First-principles data

AlMoGe2 [P42/mnm] by hybrid DFT (HSE06) → theoretical Eg 0.00 eV
Zn8N8H16ClF7 [P1] by DD-RSH-CAM with spin-orbit coupling → theoretical Eg 7.67 eV
Hg2CdZnTe4 [I-42m] by hybrid DFT (HSE06) → theoretical Eg 0.84 eV
Ba2AgBi [Fm-3m] by hybrid DFT (HSE06) → theoretical Eg 0.29 eV
FeV2O6 [C2/c] by r2SCAN+U → theoretical Eg 1.07 eV
InCd2CuS4 [I-4] by hybrid DFT (HSE06) → theoretical Eg 1.49 eV
Ra2Pd2Au [Cmcm] by DFT (r2SCAN) → theoretical Eg 0.00 eV
SiO4Se [P21] by r2SCAN+rVV10 → theoretical Eg 4.80 eV